First-principles data

Q: What does DFT (PBE) give for NbRu [P4/mmm] (-2.4% uniaxial strain along [110]) (remark: doubtful)?
A: The strain energy is 4.843 meV per atom.